1. VTa2SiC in Cmcm: r2SCAN volume 13.4 Å3/atom